Simulation summary

| compound | symmetry | theory | result |
|---|---|---|---|
| Ca2Au7Al12 | P-3, trigonal | r2SCAN meta-GGA | shortest Au–Al bond length 2.60 Å; shortest Ca–Au bond length 3.20 Å |
| MgZrMoO6 | P42nm, tetragonal | r2SCAN meta-GGA | principal component of the electric field gradient at the magnesium site 0.31 ×10²¹ V/m²; quadrupole asymmetry parameter for magnesium 0.10; magnitude of e²qQ/h at the Mg site 1.49 MHz; Mg NQR frequency ν_NQR (highest line) 0.446 MHz; principal component of the electric field gradient at the zirconium site 5.01 ×10²¹ V/m²; quadrupole asymmetry parameter for zirconium 0.36 |
| Y3Rh4Ge4 | Immm | r2SCAN meta-GGA | Y-4d N(E_F) per eV per Y atom 0.50; Rh-4d N(E_F) per eV per Rh atom 0.39; Ge-4s N(E_F) per eV per Ge atom 0.027; Ge-4p N(E_F) per eV per Ge atom 0.35 |
| Ba4PtI4 | C2/m, monoclinic | r2SCAN+rVV10 | formation enthalpy -1.61 eV atom⁻¹ |
| Pu7PBr12 | R-3, rhombohedral | r2SCAN+U | Bader volume averaged over Pu sites 24.0 Å^3; Bader volume averaged over P sites 29.7 Å^3; Bader volume averaged over Br sites 40.2 Å^3 |
| Nb2CuGa | P4/mmm, tetragonal | r2SCAN meta-GGA | small-sphere absorption in water over the 400–700 nm range 13 μm²/μm³; small-sphere absorption in water over the 700–1350 nm range 5.7 μm²/μm³ |
| K2Be3SiAs4 | C222, orthorhombic | r2SCAN shifted to the HSE06 gap | n_∞ 2.73; electronic dielectric constant 7.47; refractive index at a wavelength of 589 nm 2.93; static electronic birefringence 0.243; Δn(589 nm) 0.246; photon energy hν at the 1 per micron onset of direct absorption 1.60 eV |
| Li5ScO4 | P2/m, monoclinic | r2SCAN meta-GGA | atomic volume 8.7 Å^3/atom |
| WNBr3 | P-1 | r2SCAN+rVV10 | formation enthalpy -0.57 eV atom⁻¹ |
| MgZnNiMnTi4O12 | P1, triclinic | HSE06 hybrid DFT | calculated VBM–CBM gap 3.41 eV |
| WTeSe | P-3m1, trigonal | r2SCAN+rVV10 | ⟨q_Bader⟩(W) 0.95 e; ⟨q_Bader⟩(Te) -0.34 e; ⟨q_Bader⟩(Se) -0.61 e |
| Cr(NH3)F3 | Aem2, orthorhombic | HSE06 hybrid DFT | calculated direct gap E_g^dir 5.17 eV |